1. GeSe (P63/mmc), at 2 GPa: RPA@r2SCAN relative enthalpy (rocksalt structure taken as zero) 84.16 meV atom⁻¹
2. wurtzite indium antimonide, at 1 GPa: RPA@r2SCAN relative enthalpy (rocksalt structure taken as zero) -99.07 meV atom⁻¹